crystal & symmetry & system & method & remark & result \\
\hline
fluorinated bixbyite Y2O3(111), with 9.3 F per nm² & - & surface Y atom (bonded to 4 O and 3 F; 1.3 Å below the surface's top heavy atom; one of 8 alike) & r2SCAN+rVV10 & one of several forms of this termination & shortest bond length Y-O 2.21 Å; longest bond length Y-O 2.30 Å; shortest bond length Y-F 2.34 Å; longest bond length Y-F 2.55 Å \\
H adatom on CsCl-type RhAl(110), one per surface cell & - & surface area per cell: 100 Å² & r2SCAN meta-GGA & - & mean Rh-H bond length between added atoms and the substrate 1.83 Å \\
rhombohedral BaPb3 & R-3m & relaxed using the r2SCAN functional & r2SCAN meta-GGA & - & mean Fermi velocity 7.18 ×10⁵ m/s \\
the gas-phase dissociative electron attachment e⁻ + Hf(SH)2 → Hf(SH)⁻ (rearranged) + SH & - & - & ωB97M-V//ωB97X-D3(BJ) & not checked against measurements & thermochemical threshold energy at 0 K 1.42 eV \\
a free-standing (0001) film of 8 cation layers cut from α (corundum, R-3c) Al2O3 & - & indexed on a 4.8 × 4.8 × 13.0 Å cell, with 1 H2O taken up on each face per 20 Å² cell & PBEsol on r2SCAN+rVV10 geometries & not checked against measurements & energy relative to the bulk α (corundum, R-3c) phase and free H2O at 0 K 90.9 meV per cation \\
one Mg adatom on free-standing monolayer h-BN with a four-atom hole (one N and its three neighbours) whose 6 rim atoms each carry one H & - & - & HSE06+rVV10 on r2SCAN+rVV10 geometries & not checked against measurements & barrier to pass through the sheet from where it lands 1.91 eV \\
dissociative electron ionisation of an isolated NH2OH molecule giving neutral H2NO, H⁺ and 2 outgoing electrons & - & parent molecule: hydroxylamine & ωB97M-V//ωB97X-D3(BJ) & - & thermochemical threshold energy at 0 K 16.60 eV \\
MgO & Fm-3m & N on O's site, charge 0, spin 1/2, about D3d symmetry, nucleus: O with 6 Mg at 2.10 to 2.12 Å, 2.96 Å from the atom with the most spin, mean of 6 alike & HSE06 hybrid DFT & - & net p spin on the atom (in its PAW sphere) 0.022 electrons \\
heavily aluminum-doped 3C-SiC (F-43m) with 0.926% carbon-site substitution (4.5×10²⁰ cm⁻³) & - & neutral dopants in a periodic supercell, undoped r2SCAN lattice parameters, without SOC & TASK on r2SCAN geometries & not checked against measurements & shift of the valence band edge on doping (aligned at the host's cores) -0.070 eV; spectral weight kept by the valence band edge 87 %; share of the valence band edge on Al 0.4 %; spin splitting of the valence band edge (minority minus majority) 0.009 eV; shift of the conduction band edge on doping (aligned at the host's cores) 0.007 eV; spectral weight kept by the conduction band edge 98 % \\
gaseous IrH2(acac)(CO) & - & acac: acetylacetonate & ωB97X-D3(BJ) & - & dipole moment 4.03 D \\
porous organosilicate glass (SiCOH) with two methyl groups to three Si (modelled as Si27C18O45H54) & - & reaction Si-CH3 + HCl → Si-Cl + CH4 of one molecule with one Si-CH3 bond, at one 1.84 Å bond picked for a low transition state, with the attacked Si bonded to O at 1.62, O at 1.62, O at 1.63 and C at 1.84 Å, and the leaving C to 3 H and 1 Si at angles of 111°, 111° and 112° to the bond, in the product & r2SCAN+rVV10 & the glass is a bond-switching model & distance from the attacked Si to the molecule's Cl 2.04 Å \\
amorphous InGaZnO4 (a-InGaZnO4) & - & O atom (bonded to 1 Ga and 3 Zn; 2.73 Å from the defect) at an O vacancy holding one H (charge -1; as H on metal; the missing O was bonded to 2 In and 2 Zn; nearest metals In at 2.0 Å, Zn at 2.0 Å, In at 2.5 Å, Zn at 2.8 Å and Ga at 3.6 Å) & LAK on r2SCAN geometries & such values missed their lab check; a learned potential made the glass; it may ionize in a larger cell; metals trap two of the electrons, and in HSE06 such forms are almost never as stable as charge +1 & quadrupole coupling C_Q of ¹⁷O 3.42 MHz \\
helium–iodine neutral-atom pair in isolation & - & lowest-energy state found, with respect to the isolated atoms & scalar-relativistic PBE0 & not checked against measurements & interaction energy (0.8 Å apart) 62.65 eV; interaction energy (0.9 Å apart) 40.19 eV; interaction energy (1 Å apart) 26.48 eV; interaction energy (1.1 Å apart) 17.97 eV; interaction energy (1.2 Å apart) 12.49 eV; interaction energy (1.3 Å apart) 8.835 eV \\
a free-standing (101) film of 8 cation layers cut from non-polar orthorhombic (Pbcn) HfO2 & - & indexed on a 4.9 × 5.7 × 5.2 Å cell, bare & HSE06 on r2SCAN+rVV10 geometries & this method missed its lab check; the k-mesh can miss a band edge & ionisation energy (from the bulk band edge, mean of both faces) 7.92 eV \\
NiO(dmap) adsorbed on Ni(111) & - & dmap: 1-dimethylamino-2-propoxide & RPBE//rev-vdW-DF2 & the same calculation in rev-vdW-DF2 missed its lab check & formation energy (against Ni(s), CH4(g), H2O(g), NH3(g) and H2(g)) 6.58 eV \\
C15 LaPt2 & Fd-3m & relaxed using the r2SCAN functional & r2SCAN meta-GGA & - & product ρλ of resistivity and mean free path (constant mean free path) 25.5 ×10⁻¹⁶ Ω m² \\